{"compound": "amorphous mixed oxide of indium, gallium and zinc in the atomic proportions 2:1:2", "system": "Zn atom (bonded to 4 O; 2.38 Å from the defect) at interstitial H (charge +1; as a hydroxyl; nearest metals Zn at 2.4 Å, In at 2.7 Å, In at 2.7 Å, In at 2.8 Å and Zn at 2.9 Å)", "method": "HSE06 on r2SCAN geometries", "remark": "such values missed their lab check; a learned potential made the glass", "C_Q(⁶⁷Zn) [MHz]": 25.3}
{"compound": "Al₂Au", "space_group": "#225", "system": "vacancy-mediated Co diffusion, replacing aluminum, with an aluminum-site vacancy as its partner", "method": "optB86b-vdW on r2SCAN geometries", "remark": "not checked against measurements", "Eb(solute–vacancy), with Eb > 0 for attraction [eV]": 0.54}
{"compound": "HfZrO4", "space_group": "Pc", "system": "F on O's site next to Ti on Hf's site, polar orthorhombic phase, Hf and Zr in alternate (001) planes, charge -1, spin 1, on the O site with 2 Hf and 1 Zr at a mean 2.11 Å, about C1 symmetry, nucleus: F with 1 Ti at 2.19 Å, 1 Hf at 2.23 Å, 1 Zr at 2.24 Å and 1 O at 2.47 Å, part of the defect, 2.19 Å from the atom with the most spin", "method": "r2SCAN on HSE06 geometries", "remark": "in a test radical the isotropic part was over 25% off the all-electron value", "isotropic part of the fluorine-19 hyperfine coupling [MHz]": 6.85, "¹⁹F axial hyperfine parameter (A∥ − a_iso)/2 [MHz]": -2.65}
{"compound": "F-covered Rh(111) at a coverage of 8.0 F atoms/nm², starting from the clean surface", "system": "reaction 1/2 F2(g) → F(surface), simulation cell with a 0.75 nm² cross-section parallel to the surface", "method": "r2SCAN+rVV10", "remark": "this method missed its lab check; r2SCAN+rVV10's magnetism here may be an artefact", "mean reaction energy between zero coverage and this coverage [eV]": -2.72, "incremental reaction energy, averaged from 5.4 per nm² up to this coverage [eV]": -2.54}
{"compound": "monoclinic HfO₂", "space_group": "#14", "system": "Hf-site Ti paired with N at an interstitial site, M_tot = 0 μ_B at q = -1, M_tot = 1 μ_B at q = -2, metastable state at q = -2", "method": "DD-r2SCAN + one-dimensional multiphonon theory with HSE06 coupling", "remark": "one charge is never the lowest (negative U); one vibration describes it poorly; such values missed their lab check badly, and real capture can be far faster", "σn(T = 300 K) for direct multiphonon capture of an electron at a defect of charge -1 [cm²]": 2e-20}
{"compound": "Hf₀.₅Zr₀.₅O₂ (polar orthorhombic, No. 29) doped with Y and V on 9.38% and 9.38% of the cation sites respectively", "system": "0 GPa, Hf₁₃Zr₁₃Y₃V₃O₆₄ quasirandom supercell, single configuration, single domain, 1-axis on the long axis, 3-axis on the polarization vector as defined from cubic fluorite", "method": "LDA", "remark": "not checked against measurements; uncertain, as one strain is very soft; functionals disagree widely", "d33 [pm/V]": -3.8}
{"compound": "amorphous SiOₓ with x = 1.75 (modelled as Si40O70)", "system": "reaction Si-O + H2 → Si-H + H-O of one molecule with one Si-O bond, at one 1.65 Å bond picked for a low transition state, with the attacked Si bonded to 3 O and 1 Si, and the leaving O to 2 Si at an angle of 135° to the bond", "method": "r2SCAN+rVV10", "remark": "this method missed its lab check on reaction energies; the glass is a bond-switching model", "G(products) − G(reactants) at 25 °C with each gas at 1 bar [eV]": 1.16, "G(products) − G(reactants) at 400 °C with each gas at 1 bar [eV]": 1.63, "G(products) − G(reactants) at 900 °C with each gas at 1 bar [eV]": 2.27}
{"compound": "HfSiO₄", "space_group": "#141", "system": "Hf-site Ti paired with a Si monovacancy, charge -1, spin 1/2, about C2v symmetry, nucleus: Hf with 8 O at 2.12 to 2.18 Å, 2.14 Å from the atom with the most spin", "method": "HSE", "remark": "the isotropic part lacks core polarization", "¹⁷⁷Hf principal hyperfine coupling constant (smallest in magnitude) [MHz]": -8.31, "¹⁷⁷Hf principal hyperfine coupling constant (middle by magnitude) [MHz]": -9.26, "largest-magnitude principal value of the ¹⁷⁷Hf hyperfine tensor [MHz]": -9.83}
{"compound": "Mo₂C", "space_group": "#60", "system": "Mo-site Cd, rich limits from the elemental reference phases or the onset of spontaneous vacancy formation, neglecting secondary compound phases", "method": "RPBE on r2SCAN geometries", "remark": "not checked against measurements", "solution energy of Cd under Mo-rich conditions, relative to bulk Cd [eV]": 2.90, "solution energy of Cd under C-rich conditions, relative to bulk Cd [eV]": 2.62}
{"compound": "reaction HF + SiF₃(PH₂) → SiF₄ + PH₃ in aqueous solution", "system": "solutes in molecular (undissociated) form, 1 M in pure water, implicit solvation only", "method": "LC-ωPBE-D3(BJ)/SMD//B3LYP-D4", "remark": "checked against only a few measurements; the continuum hydrates HF too weakly", "change in Gibbs energy on reaction at 25 °C [kJ mol⁻¹]": -92.6}
{"compound": "amorphous Al₂O₃ (7.2 F nm⁻²)", "system": "ligand transfer F* + B(CH3)3 → CH3* + BF(CH3)2, which hands CH3 to a top Al atom (originally bonded to 2 O and 2 F), simulation cell with a 1.11 nm² cross-section parallel to the surface", "method": "rev-vdW-DF2//r2SCAN+rVV10", "remark": "r2SCAN+rVV10 missed its lab check on barriers; one patch of a glass that a learned potential made; the surface is metastable, as it has a lower form", "activation barrier relative to the adsorbed state [eV]": 0.63, "transition-state energy vs. reactants at infinite separation [eV]": 0.26, "reverse activation energy from the adsorbed products [eV]": 0.20}
{"compound": "low quartz (SiO₂)", "system": "Si-site Ga paired with Si-site Sn, charge 0, spin 1/2, about C1 symmetry, nucleus: O with 1 Ga at 1.98 Å and 1 Sn at 2.00 Å, with the most spin", "method": "r2SCAN on HSE06 geometries", "¹⁷O nuclear quadrupole coupling e²Qq/h [MHz]": -11.2, "spin density integrated over the atom's Voronoi cell [electrons]": 0.790}
{"compound": "tellurium-doped 2H-MoSe₂ (P63/mmc) at a doping concentration of 2.0×10²¹ cm⁻³ (6.25% of Se sites)", "system": "non-SOC calculation, bulk layered phase, ordered array of charge-neutral dopants, undoped lattice constants from r2SCAN+rVV10", "method": "LAK on r2SCAN+rVV10 geometries", "remark": "not checked against measurements", "doped-to-undoped conduction band velocity ratio at the filling level for one electron per dopant, corrected for supercell band folding": 1, "fraction of spectral weight remaining in the unfolded conduction band at the one-electron-per-dopant filling level [%]": 97, "relative Te weight in conduction-band states at the one-electron-per-dopant filling level [%]": 1.8, "host CB weight on the substitution site before doping (at EF for one electron per dopant) [%]": 1.0}
{"compound": "gaseous Ru(C4H6)(CO)2", "system": "name: (butadiene)dicarbonylruthenium", "method": "G0W0@ωB97X-D3(BJ)//ωB97X-D3(BJ)", "remark": "not checked against measurements", "IE of occupied level 13, numbered from the top with degenerate levels merged [eV]": 15.6, "IE of occupied level 14, numbered from the top with degenerate levels merged [eV]": 17.1, "IE of occupied level 15, numbered from the top with degenerate levels merged [eV]": 18.0, "IE of occupied level 16, numbered from the top with degenerate levels merged [eV]": 18.5, "IE of occupied level 17, numbered from the top with degenerate levels merged [eV]": 20.9, "IE of occupied level 18, numbered from the top with degenerate levels merged [eV]": 23.0}
{"compound": "homogeneous gas reaction in which AlH₂Cl and BH₃ swap ligands to yield AlH₃ and BH₂Cl", "method": "ωB97M-V//ωB97X-D3(BJ)", "remark": "not checked against measurements", "reaction enthalpy ΔHr (298 K) [kJ mol⁻¹]": 64.2, "Gibbs free energy of reaction at 100 °C and 1 bar [kJ mol⁻¹]": 64.1, "Gibbs free energy of reaction at 200 °C and 1 bar [kJ mol⁻¹]": 64.2, "Gibbs free energy of reaction at 300 °C and 1 bar [kJ mol⁻¹]": 64.3, "Gibbs free energy of reaction at 400 °C and 1 bar [kJ mol⁻¹]": 64.3}
{"compound": "beta-Ga₂O₃", "space_group": "#12", "system": "O-site S paired with a Ga monovacancy, charge 0, spin 1/2, on the Ga site with 4 O at a mean 1.84 Å and the O site with 3 Ga at a mean 1.87 Å, about C1 symmetry, nucleus: Ga with 3 O at 1.83 to 1.87 Å and 1 S at 2.30 Å, 2.3 Å from the atom with the most spin", "method": "HSE", "remark": "a lower, rearranged state exists", "CQ(⁶⁹Ga) [MHz]": 38.2, "ηQ": 0.43, "spin density integrated over the atom's Voronoi cell [electrons]": 0.010, "atomic s spin population ρs (PAW sphere) [electrons]": -0.004, "site-projected net spin of p character (PAW sphere) [electrons]": -0.002, "atomic d spin population ρd (PAW sphere) [electrons]": 0.004}
{"compound": "shorted FeCAP made of (001)-oriented Pca21 Hf₀.₅Zr₀.₅O₂ and (111)-oriented, tantalum-terminated TaC electrodes", "system": "8 cation planes thick, ordered alloy, rock-salt TaC strained to fit the film, abrupt single-domain model, polarization counted from cubic fluorite, polarized from bottom to top, with one O moved from the film's outermost layer into the electrode at the top interface, one per 79 Å², neutral cell", "method": "r2SCAN+rVV10", "remark": "not checked against measurements; an electrode reconstructed; the defect may be spread over several sites", "defect-to-bottom-electrode electron transfer (Bader, electrode atoms only)": 0.10, "defect-induced change in total Bader electron population of the top electrode's host atoms": -0.26, "Bader charge, displaced O atom [e]": -1.38, "penetration depth of the moved O into the electrode, measured from its first metal plane [Å]": 1.32}
{"compound": "bare, distorted (100) surface of cubic TaN", "system": "N atom (bonded to 2 C and Sn, and to Ta of the surface; one of 2 alike) of intact adsorbed Sn(NMe2)4, coverage = 0.65/nm2", "method": "r2SCAN+rVV10", "remark": "the thin slab distorts; the surface is metastable, as it has a lower form; at best metastable, as a reacted form is lower", "shortest N–C bond length [Å]": 1.47, "longest N–C bond length [Å]": 1.48, "nitrogen–tin bond length [Å]": 2.21, "N–Ta(surf) bond length [Å]": 2.30, "z − z(top heavy atom of the adsorbate-free surface) [Å]": 1.8}
{"compound": "splitting of the silicon–nitrogen bond of SiF₂-NH in the SiF₂NH(SiH₂NH)₃ ring, a molecular model of silicon nitride, on reaction with OH⁻ in water", "system": "explicit solvation by 3 further H2O, 1 mol dm⁻³ etchant, by an associative mechanism", "method": "LC-ωPBE-D3(BJ)/SMD//B3LYP-D4", "remark": "this method missed its lab check", "free energy of the pre-reaction complex with respect to the isolated reactants at 25 °C [kJ mol⁻¹]": 33.0, "activation free energy from the separated reactants to the first transition state (Si–O bond formation) at 25 °C [kJ mol⁻¹]": 50.4, "ΔG of the first intermediate (adduct) vs. separated reactants at 25 °C [kJ mol⁻¹]": 36.8, "Gibbs free energy of the second intermediate (adduct) relative to the separated reactants at 25 °C [kJ mol⁻¹]": -40.7, "relative Gibbs energy of intermediate 3 (adduct, 25 °C, separated reactants = 0) [kJ mol⁻¹]": 10.9, "G(TS4) − G(separated reactants) for Si–N cleavage with H transfer at 25 °C [kJ mol⁻¹]": 17.7}
{"compound": "β-Si₃N₄(0001) with NH₂ at 6.0 × 10¹⁴ cm⁻² and NH at 6.0 × 10¹⁴ cm⁻²", "system": "reaction N-Ti(NH2)2(NMe2)* + NH3 → N-Ti(NH2)3* + HNMe2 (co-reactant's ligand exchange; following N-H* + Ti(NMe2)4 → N-Ti(NMe2)3* + HNMe2 and then N-Ti(NMe2)3* + NH3 → N-Ti(NH2)(NMe2)2* + HNMe2 and then N-Ti(NH2)(NMe2)2* + NH3 → N-Ti(NH2)2(NMe2)* + HNMe2; the grafted Ti is bonded to one NH of the surface), calculated in a cell of 1.50 square nanometers", "method": "transition-state theory on rev-vdW-DF2//r2SCAN+rVV10", "remark": "r2SCAN+rVV10 missed its lab check on barriers", "log_10 k(300 °C) for barrier crossing by the adsorbed reactant (k in s⁻¹)": 5.7, "log_10 k(400 °C) for barrier crossing by the adsorbed reactant (k in s⁻¹)": 6.8}
{"compound": "bare GaN (10-10) substrate", "system": "Cl atom (bonded to Al, and to Ga of the surface; one of 2 alike) of intact adsorbed AlCl3, coverage = 1.01/nm2", "method": "PBEsol ΔSCF on r2SCAN+rVV10 geometries", "remark": "its lab check passed, but had no case like this; at best metastable, as a reacted form is lower", "Cl 2p3/2 binding energy (referenced to the vacuum level of the adsorbate-free surface, calibrated to one measured line) [eV]": 204.05}
{"compound": "hexagonal La₂O₃(0001) hydroxylated to 10.0 OH/nm²", "system": "reaction OH* + EtSH → SEt* + H2O (surface group's replacement), cell cross-section 1.20 nm² parallel to the surface", "method": "ωB97M-V//r2SCAN+rVV10", "remark": "not checked against measurements; a barrierless path may exist; a higher saddle may lie on the way; a lower path may exist; the product isn't quite the equation's; the saddle covers only a later part of the step", "highest minimum-to-saddle barrier [eV]": 0.09, "saddle-point energy relative to the separated reactants [eV]": -0.68}
{"compound": "amorphous Ta2O5 with 4.7 OH per nm²", "system": "adsorbed product of the step O-H* + Ta(NMe2)5 → O-Ta(NMe2)4* + HNMe2, coverage 0.79 per nm²", "method": "r2SCAN on r2SCAN+rVV10 geometries", "remark": "one small patch, and a learned potential made the glass; the surface is metastable, as it has a lower form; the product may have lower forms", "change in the vacuum energy level from the adsorbate-free to the adsorbate-covered surface [eV]": -0.26}
{"compound": "HF adsorbed on Si-terminated tetragonal WSi2(112) precovered with 14.5 F per nm²", "system": "1.24 nm² cell", "method": "optB88-vdW//rev-vdW-DF2", "remark": "the same calculation in rev-vdW-DF2 missed its lab check on clean surfaces; the surface itself rearranges; the layer rearranges into a lower form than its reference; the layer has a lower arrangement that the search missed; may include a further rebuilding of the surface", "chemisorption or physisorption energy (negative if bound) [eV]": -0.37, "ΔE_ads relative to the clean surface (positive = weaker adsorption) [eV]": -0.09}